DFT results

OH/H-terminated Ge(100)-(2×1) (one of each per dimer, all OH on the same side of the dimer row), N atom (in C11H24HfN3; bonded to H, 2 C and Hf; donating an H bond to O) of reacted HfCp(NMe2)3 (turned into C11H24HfN3 (with H from the slab, on O)), areal coverage of 0.78 per square nanometer | PBEsol ΔSCF on r2SCAN+rVV10 geometries (remark: its lab check passed, but had no case like this; other products may be lower) | core-level N 1s binding energy (from the vacuum level of the adsorbate-free surface, calibrated to one measured line) 404.29 eV
uncovered, distorted (100) face of TaN in its cubic phase, N atom (bonded to 2 C and Ta; one of 3 alike) of intact adsorbed Ta(NMe2)5, areal coverage of 0.65 per square nanometer | PBEsol ΔSCF on r2SCAN+rVV10 geometries (remark: its lab check passed, but had no case like this; the thin slab distorts; the surface is metastable, as it has a lower form; partly dissociated, with a bond stretched by over 18%; the slab is probably too thin, so it may be 0.4 eV off; the hole is probably overscreened in this small cell; a charge-transfer final state, so the main line may lie higher) | core-level N 1s binding energy (from the Fermi level, calibrated to one measured line) 398.75 eV | core-level N 1s binding-energy shift (relative to the substrate's own line) 0.12 eV
clean α-Al2O3(1-102) slab, N atom (bonded to 2 C, and to Al of the surface) of intact adsorbed pyridine, areal coverage of 0.82 per square nanometer | r2SCAN ΔSCF on r2SCAN+rVV10 geometries | core-level N 1s binding energy (from the vacuum level of the adsorbate-free surface, calibrated to one measured line) 405.58 eV
nitrided SiO2 on the polar faces of 4H-SiC, N atom (bonded to 4 Si at 1.80 to 1.92 Å; 4.2 Å from the defect's centre; 1.0 Å into the amorphous SiO2 from the interface at the Si face (0001) of 4H-SiC) at an O vacancy (charge +2; 3.9 Å into the amorphous SiO2 from the interface at the Si face (0001) of 4H-SiC) in a stack | HSE06 ΔSCF (remark: atoms' shifts narrowly missed their lab check; one small model of the interface; not converged with the cell's size) | core-level N 1s binding energy (from the valence band maximum of 4H-SiC, calibrated to one measured line) 398.42 eV
clean β-Si3N4(0001) slab, N atom (bonded to 2 C and Zr, and to Si of the surface; one of 3 alike) of intact adsorbed Zr(NMe2)4, areal coverage of 0.67 per square nanometer | HSE06 ΔSCF on r2SCAN+rVV10 geometries (remark: its lab check passed, but had no case like this; the surface is metastable, as it has a lower form; partly dissociated, with a bond stretched by over 18%) | core-level N 1s binding energy (from the vacuum level of the adsorbate-free surface, calibrated to one measured line) 404.70 eV | core-level N 1s binding-energy shift (relative to the substrate's own line) 2.05 eV
(101)-oriented α-cristobalite SiO2 with 4.9 × 10¹⁴ surface F atoms/cm², N atom (bonded to 2 C and Hf; one of 3 alike) of intact adsorbed Hf(NEtMe)4, areal coverage of 0.61 per square nanometer | r2SCAN ΔSCF on r2SCAN+rVV10 geometries (remark: its lab check passed, but had no case like this) | core-level N 1s binding energy (from the vacuum level of the adsorbate-free surface, calibrated to one measured line) 403.35 eV
TiN(111) with NH adsorbed at 100% of the lattice positions that the next N atoms would occupy, surface N atom (bonded to 3 Ti, and to In of the adsorbate; level with the adsorbate-free surface's top heavy atom) beside the adsorbed product of the step N-H* + InMe3 → N-InMe2* + CH4, areal coverage of 1.08 per square nanometer | PBEsol ΔSCF on r2SCAN+rVV10 geometries (remark: its lab check passed, but had no case like this; an idealized termination; the product may have lower forms) | core-level N 1s binding energy (from the Fermi level, calibrated to one measured line) 396.25 eV | core-level N 1s binding-energy shift (relative to the substrate's own line) -1.19 eV
pristine Al(111), N atom (in H3N2; bonded to H and N, and to 2 Al of the surface) of the adsorbed product of the step N2H4 → NHNH2* + H* (N2H4 dissociates at a bond to H), areal coverage of 0.91 per square nanometer | PBEsol ΔSCF on r2SCAN+rVV10 geometries (remark: its lab check passed, but had no case like this; the product may have lower forms) | core-level N 1s binding energy (from the Fermi level, calibrated to one measured line) 400.00 eV
hydroxylated wurtzite ZnO(0001), with 5.6 bridging OH per nm², N atom (in C4H12InN2; bonded to 2 C and In, and to Zn of the surface) of the adsorbed product of the step O-H* + In(NMe2)3 → O-In(NMe2)2* + HNMe2, coverage 0.92 per nm² | r2SCAN ΔSCF on r2SCAN+rVV10 geometries (remark: its lab check passed, but had no case like this; the slab has an unscreened polarization field; the slab's own field lowers the top's lines by roughly 0.2 eV against the substrate's; the product may have lower forms) | core-level N 1s binding energy (from the vacuum level of the adsorbate-free surface, calibrated to one measured line) 401.29 eV
pristine Cu(111), N atom (bonded to H and 2 C, and to Cu of the surface) of intact adsorbed HNEtMe, areal coverage of 1.14 per square nanometer | RPBE ΔSCF on r2SCAN+rVV10 geometries (remark: its lab check passed, but had no case like this) | core-level N 1s binding energy (from the Fermi level, calibrated to one measured line) 399.70 eV
bare Si(111), with adatoms and rest atoms (2×2), N atom (bonded to 2 C, and to Si of the surface) of intact adsorbed pyridine, areal coverage of 0.65 per square nanometer | r2SCAN ΔSCF on r2SCAN+rVV10 geometries (remark: the real surface's full reconstruction is left out) | core-level N 1s binding energy (from the vacuum level of the adsorbate-free surface, calibrated to one measured line) 403.51 eV
bare β-Ga2O3(010), N atom (in NH2; bonded to 2 H, and to 2 Ga of the surface) of the adsorbed product of the step NH3 → NH2* + H* (NH3 dissociates at a bond to H), coverage 0.73 per nm² | PBEsol ΔSCF on r2SCAN+rVV10 geometries (remark: its lab check passed, but had no case like this; the surface is metastable, as it has a lower form; the product may have lower forms) | core-level N 1s binding energy (from the vacuum level of the adsorbate-free surface, calibrated to one measured line) 405.33 eV
amorphous Si2N2O with 1.7 NH2, 3.4 OH and 3.4 NH per nm², surface N atom (bonded to 3 H and Si; donating an H bond to Cl, donating an H bond to N; 0.5 Å below the adsorbate-free surface's top heavy atom) beside intact adsorbed BCl3, coverage 0.85 per nm² | PBEsol ΔSCF on r2SCAN+rVV10 geometries (remark: its lab check passed, but had no case like this; one small patch, and a learned potential made the glass; the surface is metastable, as it has a lower form; a bond of the surface opens) | core-level N 1s binding energy (from the vacuum level of the adsorbate-free surface, calibrated to one measured line) 406.09 eV | core-level N 1s binding-energy shift (relative to the substrate's own line) 3.80 eV
clean (110)-oriented InP surface, N atom (in H3N2; bonded to H and N, and to In of the surface) of the adsorbed product of the step N2H4 → NHNH2* + H* (N2H4 dissociates at a bond to H), areal coverage of 0.68 per square nanometer | HSE06 ΔSCF on r2SCAN+rVV10 geometries (remark: its lab check passed, but had no case like this; the product may have lower forms) | core-level N 1s binding energy (from the vacuum level of the adsorbate-free surface, calibrated to one measured line) 402.65 eV
bare Ru(0001), N atom (bonded to 2 C and Si; one of 2 alike) of intact adsorbed SiH2(NEt2)2, coverage 0.63 per nm² | RPBE ΔSCF on r2SCAN+rVV10 geometries (remark: its lab check passed, but had no case like this; at best metastable, as a reacted form is lower) | core-level N 1s binding energy (from the Fermi level, calibrated to one measured line) 398.35 eV